Computed values

Crystal & Symmetry & Case & Theory & Result \\
\hline
Al2TaTi5C4 & P3m1, trigonal & ε_biax = +2.4% in the (0001) plane, all other strains zero & r2SCAN & average nearest-neighbor distance 2.270 angstrom; shortest center-to-vertex distance in the Al coordination polyhedron 2.912 angstrom; distance from aluminum to the furthest atom in its first coordination sphere 3.156 angstrom \\
Ac3Ge & P6_3/mmc, hexagonal & keeping the Ac3Si lattice & r2SCAN & average nearest-neighbor distance 3.410 angstrom; avg. NN distance at the Ge site (12 neighbors) 3.606 angstrom \\